Computed values

- the reaction CCN* → CN* + C* on Ir(211): rev-vdW-DF2 (remark: not checked against measurements) reaction energy with each species adsorbed separately -0.61 eV
- clean Mo(110) surface, reaction Mo(CO)6 → Mo(CO)6* (between the inhibitors) at a full inhibitor layer of trimethylamine (bound by NMe3 → C3H8N* + ½ H2; 3.3 per nm²), slab cell with a surface area of 1.54 nm²: rev-vdW-DF2//r2SCAN+rVV10 (remark: not checked against measurements) reaction energy from the separated reactants to the adsorbed products -1.97 eV
- reaction of Ni(acac)2* with H* to form Ni(acac)* and Hacac* on the Ni(111) surface, Hacac: acetylacetone (enol), acac: acetylacetonate: rev-vdW-DF2 (remark: this method puts whole depositions too far uphill) reaction energy with each species adsorbed separately 0.78 eV
- hydroxylated monoclinic ZrO2(-111), with 4.5 bridging OH per nm², reaction O-[C6H11]* + Ru(EtCp)2 → O-Ru(EtCp)* + [C6H11]EtCp (Ru(EtCp)2 = bis(ethylcyclopentadienyl)ruthenium) at a full inhibitor layer of 3-hexyne (bound by hexyne + H* → C6H11*; 3.0 per nm²), less one molecule per cell,, 1.33 nm² cell: r2SCAN+rVV10 (remark: not checked against measurements; other bonds change too; the reference layer relaxed to a lower form) reaction energy from the separated reactants to the adsorbed products 1.68 eV
- bare TiN(100) slab, reaction imidazole → C3H3N2* + H* (by C-H scission, on the surface's metal atoms), slab cell with a surface area of 1.16 nm²: r2SCAN+rVV10 (remark: not checked against measurements; its electronic state is in doubt) reaction energy from the separated reactants to the adsorbed products -0.96 eV
- reaction Mo(CH3C(CH2)(CH3)N)((CH3)3CN)* → Mo((CH3)3CN)* + CH3C(CH2)(CH3)N* on Si-terminated hexagonal MoSi2(10-11): r2SCAN+rVV10//rev-vdW-DF2 (remark: this method puts whole depositions too far uphill) reaction energy with each species adsorbed separately -0.09 eV
- (0001) surface of ruthenium carrying 1.0 F per nm² on the terrace, etch step *RuOF2 + *F → RuOF3(g) (the Ru is an adatom, and takes F from the terrace), A = 1.01 nm² per surface cell: r2SCAN+rVV10 (remark: not checked against measurements; the open-shell product is less sure) overall reaction energy to the desorbed products 5.23 eV, reaction energy of the product desorption step 4.69 eV, E_des (from the most stable adsorbed form found) 5.07 eV
- clean Pt(111) surface, reaction MoOCl4 → MoOCl3* + Cl*, slab cell with a surface area of 1.07 nm²: optB88-vdW//r2SCAN+rVV10 (remark: not checked against measurements; its electronic state is in doubt) reaction energy from the separated reactants to the adsorbed products -2.05 eV
- the reaction Rh(acac)(cod)* + H* → Rh(cod)* + Hacac* on Rh(111), Hacac: acetylacetone (enol), acac: acetylacetonate, cod: 1,5-cyclooctadiene: rev-vdW-DF2 (remark: this method puts whole depositions too far uphill) reaction energy with each species adsorbed separately 0.12 eV
- RuF2* → RuF* + F* step on ruthenium/silicon-terminated CsCl-type RuSi(110): optB88-vdW//rev-vdW-DF2 (remark: this method puts whole depositions too far uphill) reaction energy with each species adsorbed separately -0.89 eV
- hydroxylated monoclinic HfO2(-111), with 2.3 terminal OH and 2.3 bridging OH per nm², reaction O-H* + O-Hf(OMe)3* → (O)2Hf(OMe)2* + MeOH (later ligand exchange; following O-H* + Hf(OMe)4 → O-Hf(OMe)3* + MeOH; the grafted Hf is bonded to two O of the surface), 1.31 nm² cell: rev-vdW-DF2//r2SCAN+rVV10 (remark: not checked against measurements) reaction energy ΔEr to the isolated products 3.27 eV, reaction energy to separated products at the most favorable site found 2.00 eV, energy of reaction to the adsorbed products (desorption not included) 1.76 eV, E_des (product) 1.51 eV
- a-SiO2 (4.1 OH/nm²), reaction [C4H12NSi]* + Ru(chd)(CO)3 → [C4H12NSi]Ru(chd)(CO)2* + CO (Ru(chd)(CO)3 = tricarbonyl(1,3-cyclohexadiene)ruthenium) at a full inhibitor layer of bis(dimethylamino)dimethylsilane (bound by SiMe2(NMe2)2 + H* → SiC4H12N* + C2H7N; 2.1 per nm²), slab cell with a surface area of 1.45 nm²: optB88-vdW//r2SCAN+rVV10 (remark: not checked against measurements; one patch of a glass that a learned potential made; the separated products may be too high; the slab has a lower form) ΔE_rxn (separated reactants → separated products) 0.58 eV
- the reaction CH3C* → CH3* + C* on N-terminated ε-TaN(10-11): optB88-vdW//rev-vdW-DF2 (remark: not checked against measurements) reaction energy with each species adsorbed separately 0.56 eV
- *CCHCHCCHC → *CHCCHCHC + *C on C49-TiSi2(021) (Si-terminated, cell axes a < c < b): r2SCAN+rVV10//rev-vdW-DF2 (remark: not checked against measurements) reaction energy with each species adsorbed separately -0.23 eV
- reaction Mo((CH3)3CN)2(NH)* → Mo((CH3)3CN)2N* + H* on Mo/N-terminated β-Mo2N(001): r2SCAN+rVV10//rev-vdW-DF2 (remark: this method puts whole depositions too far uphill; the program warned about an electronic state) reaction energy with each species adsorbed separately 0.24 eV
- dissociation of SiIOC(CH3)(CHC(CH3)(O))* into acac* and SiI* on Si-terminated PtSi(011) (b < a < c setting), acac: acetylacetonate: rev-vdW-DF2 (remark: not checked against measurements) reaction energy with each species adsorbed separately 0.61 eV
- H-terminated GaN(0001), reaction InCH3(g) + H* → InH(CH3)* (insertion in a surface bond) at a surface Ga atom, three out of four top-layer atoms carry H, 1.05 nm² simulation cell: r2SCAN+rVV10 (remark: not checked against measurements; other bonds change too) energy change on going from the separated reactants to the product -2.21 eV
- ALD surface step Ni(CH3CH(CH2)NC(CH3)NCH(CH3)CH3)* → Ni* + CH3CH(CH2)NC(CH3)NCH(CH3)CH3* on the Al/Ni-terminated NiAl(110) slab: RPBE//rev-vdW-DF2 (remark: this method puts whole depositions too far uphill) reaction energy with each species adsorbed separately 0.34 eV
- the reaction SiCl3F* → SiCl3* + F* on Si-terminated IrSi(011) (axes b < a < c): RPBE//rev-vdW-DF2 (remark: not checked against measurements) reaction energy with each species adsorbed separately -1.15 eV
- the reaction CH3CH2CH3* → CH3CH2CH2* + H* on Si-terminated TiSi(210) (axes b < c < a): RPBE//rev-vdW-DF2 (remark: not checked against measurements) reaction energy with each species adsorbed separately 0.90 eV
- Si0.5Ge0.5(100)-2×1 capped with one F per dimer atom, etch step (*Ge)SiF3 + F(g) → *Ge• + SiF4(g) (F• breaking the last Si-Ge back bond, from the Si side; once the site has reacted with 2 F2), Si site with initial d(Si–F) = 1.56, 1.59, 1.59 Å and d(Si–Ge) = 2.36 Å, 1.22 nm² supercell: HSE06-D3(BJ)//r2SCAN+rVV10 (remark: not checked against measurements; one random arrangement of the alloy) ΔE_rxn (separated reactants → separated products) -4.20 eV
- dissociation of adsorbed SiF2N(CH3)2 into SiFN(CH3)2* and F* on Si-terminated NiSi2(111): optB88-vdW//rev-vdW-DF2 (remark: not checked against measurements) reaction energy with each species adsorbed separately 0.00 eV
- the reaction BC* → B* + C* on Si-terminated NbSi2(10-12): rev-vdW-DF2 (remark: not checked against measurements) reaction energy with each species adsorbed separately 0.41 eV
- otherwise H-saturated Ge(110), reaction Ge2H6(g) → GeH3* + GeH3* (dissociative adsorption) at two bonded surface atoms (bare Ge and bare Ge), lateral cell area of 1.36 nm²: r2SCAN+rVV10 (remark: not checked against measurements; other bonds change too; the product isn't quite the equation's) energy change on going from the separated reactants to the product -0.49 eV
- the reaction SiH2Cl* → SiHCl* + H* on Si-terminated TaSi2(10-12): optB88-vdW//rev-vdW-DF2 (remark: not checked against measurements) reaction energy with each species adsorbed separately -0.26 eV
- amorphous SrTiO3, reaction Sr-O + H2O → Sr-OH + H-O of one molecule with one Sr-O bond, at one 2.76 Å bond picked for a low transition state, with the attacked Sr bonded to 7 O, and the leaving O to 2 Ti and 2 Sr at angles of 93°, 95° and 135° to the bond: rev-vdW-DF2 on r2SCAN+rVV10 geometries (remark: the same calculation in r2SCAN+rVV10 missed its lab check on reaction energies; a learned potential made the glass; other bonds change too; the search is unsure in glasses with a metal; the attacked bond doesn't fully break) reaction energy ΔE referenced to the isolated molecule and the bare glass, negative if favorable -0.62 eV
- a-Al2O3 (7.2 OH/nm²), reaction MoF6 → MoF5* + F* at a full inhibitor layer of acetic acid (bound by AcOH + OH* → C2H3O2* + H2O; 5.4 per nm²), less one molecule per cell,, slab cell with a surface area of 1.11 nm²: optB88-vdW//r2SCAN+rVV10 (remark: not checked against measurements; one patch of a glass that a learned potential made; other bonds change too; the reference layer relaxed to a lower form; the slab has a lower form) reaction energy from the separated reactants to the adsorbed products 0.75 eV
- reaction C2H4* → 2 CH2* on Al-terminated θ-CuAl2(001): rev-vdW-DF2 (remark: not checked against measurements) reaction energy with each species adsorbed separately -0.65 eV
- clean Cu(111) surface, reaction Si(nPr)Cl3 → SiC3H7Cl2* + Cl* (Si(nPr)Cl3 = trichloro(propyl)silane), slab cell with a surface area of 0.88 nm²: r2SCAN+rVV10 (remark: not checked against measurements) reaction energy from the separated reactants to the adsorbed products -1.48 eV
- the reaction Al(CH3)Cl* → AlCl* + CH3* on Al-terminated γ-TiAl(110): optB88-vdW//rev-vdW-DF2 (remark: this method puts whole depositions too far uphill) reaction energy with each species adsorbed separately 0.37 eV
- surface dissociation step Al(CH3)2ClF* + * → Al(CH3)2F* + Cl* on Al/Rh-terminated RhAl(110): rev-vdW-DF2 (remark: this method puts whole depositions too far uphill) reaction energy with each species adsorbed separately -0.38 eV
- surface reaction cyclo[CH2CH2CH2CH2CH2CH2]* → cyclo[CH2CH2CH2CH2CH2CH]* + H* over the Al-terminated (100) plane of RuAl: rev-vdW-DF2 (remark: not checked against measurements) reaction energy with each species adsorbed separately 0.10 eV